DFT results

Formula & Symmetry & System & Functional & Remark & Result \\
\hline
SiO2 on Si(001) (model 2) & - & Si atom (bonded to 1 H at 1.47 Å, 1 O at 1.66 Å and 2 Si at 2.37 to 2.38 Å; bonded to the added H; 2.6 Å into the Si from the interface) at a regular Si-Si bond with added H and OH (charge 0; 0.6 Å into the Si from the interface) in a stack & r2SCAN ΔSCF on HSE06 geometries & atoms' shifts narrowly missed their lab check; one small model of the interface; the frozen core made Si's shifts 12% too large in test molecules & core-level Si 2p binding-energy shift (relative to the same atom without the defect) 0.00 eV \\
diamond (carbon) & - & interstitial magnesium, chemical potentials referenced to the elemental phases & HSE06 & a lower state may be missing; not checked against measurements & formation energy with Fermi level in mid gap 17.84 eV; most stable charge with Fermi level in mid gap 1 e; formation energy with Fermi level at valence band top (charge +2) 12.89 eV; formation energy with Fermi level at valence band top (charge +1) 15.19 eV; formation energy with Fermi level at valence band top (charge 0) 18.19 eV \\
diamond cubic Si & Fd-3m & Se on Si's site next to interstitial N, charge +1, Cs symmetry & r2SCAN & - & mean distance from N to 3 Si neighbours (for the defect's N, 64-site cell, one k-point) 1.733 Å; net spin moment 0 μB \\
elementary step NO* → N* + O* on the Al-terminated (110) surface of γ-phase TiAl & - & - & r2SCAN+rVV10//rev-vdW-DF2 & not checked against measurements; the slab's lower magnetic state isn't used & reaction energy (each species adsorbed separately) -3.91 eV \\
interstitial C solute at the asymmetric Σ17 grain boundary in fluorite-phase CoSi$_2$ with boundary planes (1 $\bar{5}$ 5) and ($\bar{7}$ $\bar{1}$ 1) and misorientation angle 61.9° & - & site no. 14 of 107 in order of increasing energy from a machine-learning potential, 0.99 solutes per nm² & PBEsol + Landauer transport & the same calculation in r2SCAN missed its lab check on pure metals' clean boundaries; may not be converged & specific resistance added to the clean boundary's -0.22 fΩ m²; specific resistance 2.64 fΩ m²; mean electron reflection probability (incident from the (1 -5 5) grain) 68.1 %; mean electron reflection probability (incident from the (-7 -1 1) grain) 67.8 %; Landauer conductance per area 0.2575 ×10¹⁵ S/m² \\
perovskite-phase SrTiO$_3$ with Zr occupying 1 of the Ti sites in 4 formula units & - & coherently strained (001) film, biaxial ε$_∥$ = -3%, P4 symmetry, referred to pseudocubic axes with b ≥ a & PBEsol on r2SCAN+rVV10 geometries & this method missed its lab check; for one orientation of the dopants & optical permittivity along a 5.74; optical permittivity along b 5.74; optical permittivity along c 5.34 \\
gas-phase dissociative ionization e⁻ + WF5(NEtMe) → WF4(NEtMe)⁺ + F + 2 e⁻ & - & - & B2GP-PLYP-D3(BJ)//ωB97X-D3(BJ) & not checked against measurements & thermochemical threshold energy at 0 K 12.10 eV \\
(0001) surface of 4H-SiC with every top-layer Si atom terminated by a single OH & - & Zr atom (in C8H26N4Zr; bonded to 4 N, and to 3 O of the surface) of reacted Zr(NMe2)4 (turned into C8H26N4Zr (with H2 from the slab, on O)), at a coverage of 1.02/nm² & r2SCAN+rVV10 & an idealized termination; other products may be lower & shortest bond length Zr-N 2.07 Å; longest bond length Zr-N 2.58 Å; shortest bond length Zr-O (to the surface) 2.06 Å; longest bond length Zr-O (to the surface) 2.77 Å; height above the adsorbate-free surface's top heavy atom 1.7 Å \\